Computed values

HSE06 on r²SCAN+rVV10 geometries predicts that an unsupported 6-cation-layer (001) slab cleaved from ferroelectric o-HfO₂ (Pca21) (polar c axis, 2 F⁻ adsorbed on the positive surface and 2 O replaced by F on the negative surface per 26 Å² cell, faces labeled by the as-cut polarization) (remark: not checked against measurements; the film left that phase as it relaxed, and what it became depends on the search; rough, as the bare film leaves this phase) has an energy change relative to the clean slab per surface charge pair added, with HF uptake and H₂O release (negative if favourable) of -2.677 eV.